Calculated properties

Formula & Space group & Case & Theory & E − E(P31m order, 67% unlike pairs) [meV atom⁻¹] \\
\hline
Zn$_{3}$SiGe$_{2}$C$_{3}$S$_{3}$ & P31m, No. 157 & ordered P31m structure with 33% unlike-atom pairs & PBEsol & 5.841 \\